crystal	space group	case	method	remark	conduction band minimum below the vacuum level [eV]
Cd₅SSe₄(1 0 0)	I-4m2, tetragonal	8.5 Å thick layer	HSE06	-	4.04
GaZnAsS(11-20)	R3m, rhombohedral	17.6 Å thick layer	HSE06	-	3.52
CrMgF₆(11-20)	P312, trigonal	12.0 Å thick layer	HSE06	doubtful: this k-mesh is coarse for a metal	9.31
IrKS₂(11-20)	P-3m1, trigonal	3.7 Å thick layer	optB88-vdW	-	2.88
CoPS	Pmn21	(110) surface, 13.3 Å film	r²SCAN	-	4.91
TlTaF6	R-3m	(11-20) surface, 3.9 Å film	PBEsol	-	3.28
Cd₅S₃Se₂(1 0 0)	Immm, orthorhombic	3.9 Å thick layer	HSE06	doubtful: this k-mesh is coarse for a metal	3.66
KAs(0 0 1)	P2₁2₁2₁, orthorhombic	17.3 Å thick layer	WC	-	0.65
Mg₂CaAsSb(11-20)	P3m1, trigonal	13.5 Å thick layer	MS-PBEl	-	2.83
Ag₂CaTeSe₄(1 1 0)	Imma, orthorhombic	5.7 Å thick layer	LDA	-	4.57
Zn₂HgS₃(1 0 0)	Imm2, orthorhombic	5.8 Å thick layer	r²SCAN	-	3.97
NiTaO4	I41md	(110) surface, 9.3 Å film	N12-SX	-	6.36